Computed values

Formula	Space group	System	Theory	N(E_F) [states/(eV atom)]
Ta	Im3̄m	random substitution of tantalum by tin, 3.0 per 100 lattice sites	r2SCAN on PBEsol geometries	1.1
AlCu₃	Pmmn	freestanding (010) thin film (t = 1.16 nm), with the a axis shorter than b, 9 atomic layers, both faces Al/Cu-terminated	PBEsol on rescaled r2SCAN geometries	0.272
Al₂Cu	I4/mcm	random substitution of copper by iridium, 2.9 per 100 lattice sites, or 9% of the Cu sites	r2SCAN on PBEsol geometries	0.32
Ir	Fm3̄m	random substitution of iridium by tin, 2.9 per 100 lattice sites	r2SCAN on PBEsol geometries	0.85